{"formula": "Hf2N4NbZr", "sg": "P-6m2", "xc": "r2SCAN meta-GGA", "computed electronic band gap [eV]": 0.00}